First-principles data

Calculations on the reaction O-H* + HfCpCl3 → O-HfCl3* + CpH (HfCpCl3 = trichloro(cyclopentadienyl)hafnium) at a full inhibitor layer of bis(dimethylamino)dimethylsilane (bound by SiMe2(NMe2)2 + H* → SiC4H12N* + C2H7N; 1.7 per nm²), less one molecule per cell, on amorphous HfO2 with 6.7 OH per nm² (1.19 nm² cell) with optB88-vdW//r²SCAN+rVV10 (remark: not checked against measurements; one patch of a glass that a learned potential made; other bonds change too) yield an energy of the separated products relative to the separated reactants of -0.75 eV.
Calculations on one CH4 molecule in Si42C10O64 model of amorphous silicon oxycarbide containing 9 at.% carbon and no hydrogen (at the bottleneck of one simulation cell, within a ring of 7 Si and 7 O, centered 2.31 Å from the nearest atom of the unperturbed glass, shortest contact H···O 2.12 Å) with PBE0-D3(BJ) on r²SCAN+rVV10 geometries (remark: not checked against measurements; the glass is a bond-switching model) yield an energy barrier for permeation from the gas phase to the highest saddle point on the most favourable path through the glass of 1.35 eV and a percolation barrier for diffusion through the glass, measured from the deepest site of 1.72 eV.